Simulation summary

Formula, Case, Theory, Remark, s-orbital spin population in the atom's PAW sphere [electrons], p spin population ρp inside the atom's PAW sphere [electrons]
amorphous InGaZnO4 quenched at 270 K/ps, "O atom (neighbours Ga at 1.92 Å (which has 6 O), In at 2.05 Å (5 O), Zn at 2.10 Å (5 O), In at 2.34 Å (5 O); 3.54 Å from the defect) at an O vacancy (charge +1; the missing O was bonded to 3 In and 1 Ga; nearest metals In at 2.1 Å, In at 2.3 Å, Ga at 2.7 Å, In at 2.8 Å and In at 3.6 Å)", LAK on r2SCAN geometries, a learned potential made the glass; it may ionize in a larger cell; this form is never the stable one in HSE06, 0.005, 0.042